compound & symmetry & system & functional & remark & result \\
\hline
monoclinic Si$_3$C & C2/m & -1.5% biaxial strain in the (001) plane & DFT (PBEsol) & - & distance from silicon to the furthest atom in its first coordination sphere 2.623 Å \\
Mg2CdZnSe3S & Amm2 & - & AM05 & - & calculated band gap 1.8 eV \\
tetragonal Li$_2$HgGeTe$_4$ & I$\bar{4}$2m & - & r2SCAN meta-GGA & - & formation energy per atom -0.5 eV/atom \\
Sr4SbPBr2 & I-4m2 & at 4 GPa & HSE06 hybrid DFT & - & calculated direct band gap 1.475 eV \\
PoAlGaS4 & I-4 & - & rVV10+SOC & - & formation energy per atom -0.8 eV/atom \\
monoclinic Cu$_2$InScO$_4$ & P2/m & - & r2SCAN meta-GGA & - & formation energy per atom -1.9 eV/atom \\
monoclinic Ba$_2$LaNbO$_6$ & C2/m & +2% uniaxial strain along [100] & AM05 & - & strain energy 2.990 meV per atom; uniaxial stress σ (positive in tension) 2.943 GPa \\
GeSiO4 & Cmmm & - & DFT (PBEsol) & - & cell volume per atom 9 Å^3/atom \\
PbRe2O6 & P-31m & - & r2SCAN meta-GGA & - & lowest optical phonon frequency at Γ (imaginary shown as negative) 54.24 1/cm \\
trigonal Zr$_2$Nb$_2$CN & P3m1 & on the lattice of Ta2Nb2CN & DFT (PBEsol) & without LO-TO splitting & highest Γ-point phonon frequency 645 1/cm \\
orthorhombic Ga$_5$AlP$_4$Sb$_2$ & Pmm2 & +0.75% biaxial strain in the (001) plane & B1WC & - & calculated direct band gap 1.113 eV \\
cubic Nb$_2$CrMn & Fm$\bar{3}$m & - & DFT (PBEsol) & - & lowest optical phonon frequency at Γ (imaginary shown as negative) 238.0 1/cm \\